First-principles data

Compound	Symmetry	Case	Method	Remark	Result
amorphous InGaZnO_x (In/Ga/Zn molar ratio 4/2/3)	-	O atom (bonded to 4 In at 2.11 to 2.29 Å), pristine, quenched model 5	LAK on r²SCAN geometries	such values missed their lab check; a learned potential made the glass	C_Q (e²qQ/h) of ¹⁷O -2.03 MHz
reaction Ir(acac)3* → Ir(acac)2* + acac* on Ir(111) precovered with 1.9 acac per nm²	-	1.61 nm² cell, acac: acetylacetonate	harmonic transition-state theory on rev-vdW-DF2	this method missed its lab check on clean surfaces' barriers; the barrier may be too high, as the path starts above the reactants' lowest state; DFT didn't follow the whole path; may be too fast, as any rise to the separated fragments isn't counted	base-10 logarithm of the forward reaction rate constant in s⁻¹ at 200 °C -12.1; base-10 logarithm of the forward reaction rate constant in s⁻¹ at 300 °C -8.4; base-10 logarithm of the forward reaction rate constant in s⁻¹ at 400 °C -5.8; log10 of the reactive sticking probability at 300 °C, assuming no blocking by the layer -19.8
Cl/InP(110) with 16.3 Cl atoms nm⁻² adsorbed on the originally clean surface	-	removal of one surface atom as InCl(g), A = 1.47 nm² per surface cell	HSE06//r²SCAN+rVV10	not checked against measurements; a rebuilt layer, which a real surface needn't reach; an upper bound	lowest-energy removal cost among the sites examined, any ligands taken off the surface 1.89 eV
free-standing (011) slab of polar orthorhombic (Pca21) Hf0.5Zr0.5O2 with 8 cation layers	-	polar axis c, Hf and Zr in alternate planes, at +1.5% biaxial strain, with 1 × (OH⁻ added on the positive face and H⁺ added on the negative face) per 39 Å² cell	r²SCAN+rVV10	not checked against measurements	layer-resolved ECoN, cation layer 7 from the positive (P+) polar surface 6.7; layer-resolved ECoN, cation layer 8 from the positive (P+) polar surface 5.2
(2,4-dimethylpentadienyl)(ethylcyclopentadienyl)ruthenium adsorbed on dried amorphous SiO2, with strained, exposed Si and 1.4 free OH per nm²	-	coverage 0.69 per nm², intact	r²SCAN+rVV10	this method missed its lab check; one small patch, and a learned potential made the glass; the surface is metastable, as it has a lower form	adsorption energy, negative when adsorption is favourable -1.09 eV
*AlH2Cl → *AlHCl + *H over Ru(0001)	-	-	harmonic transition-state theory on rev-vdW-DF2	this method missed its lab check on barriers	log10 of the backward rate constant in site⁻¹ s⁻¹ at 300 °C and unit coverages 12.4; log10 of the fraction of gas-phase collisions with the surface that lead to reaction at 300 °C 0.0
reduced-density amorphous InGaZnO4 (ρ = 4.75 g cm⁻³)	-	H on metal at interstitial H (charge -1)	HSE06 on r²SCAN geometries	such values missed their lab check, which had only other elements; a learned potential made the glass; some sites aren't minima in HSE06; some sites include a lasting rearrangement of the glass; most sites probably have a lower form	size of the quadrupole coupling C_Q of ²H (mean over the 7 sites where it's bonded to 1 In) 0.055 MHz; size of the quadrupole coupling C_Q of ²H (mean over the 3 sites where it's bonded to 1 In and 1 Zn) 0.056 MHz
amorphous InGaZnO_x (In/Ga/Zn molar ratio 1/1/2)	-	O atom (bonded to 3 Zn at 1.88 to 1.91 Å), pristine, quenched model 2	LAK on r²SCAN geometries	such values missed their lab check; a learned potential made the glass	C_Q (e²qQ/h) of ¹⁷O 4.47 MHz
pristine (110) facet of Mo	-	ordered monolayer of the carboxylic acid C3H6O2 (R-COOH → RCOO* + ½ H2, R = ethyl), 3.58 molecules/nm², 1 per cell	r²SCAN+rVV10 on rev-vdW-DF2 geometries	not checked against measurements	bare-substrate work function 4.76 eV
the gas-phase dissociation Sn(OH)(Me-amd)⁺ → Sn(Me-amd) + OH⁺	-	Me-amd: N,N'-dimethylacetamidinato	ωB97M-V//ωB97X-D3(BJ)	not checked against measurements	dissociation energy D_0 9.49 eV
bare RuAl(110)	-	Zn atom (bonded to 2 C, and to 2 Al and 2 Ru of the surface) of intact adsorbed ZnEt2, coverage 1.00 per nm²	r²SCAN on r²SCAN+rVV10 geometries	at best metastable, as a reacted form is lower	Bader effective charge of zinc in the ground state 0.42 e; final-state partial charge on Zn from Bader analysis, including the charge of the core hole 0.67 e; number of electrons gained by the adsorbate on core-hole formation from Bader analysis, which overestimates the charge transfer 0.82
palladium silicide	P-62m	interstitial O (O_i) diffusion, at the highest-energy saddle point for 3D diffusion, O coordinated by 1 Si and 1 Pd	r2SCAN	-	Bader charge on O -1.33 e; Bader atomic volume of oxygen 9.5 Å3